formula; symmetry; theory; remark; highest zone-center phonon frequency [cm-1]
BaMg2Tl; Fm-3m; DFT (PBEsol); without LO-TO splitting; 187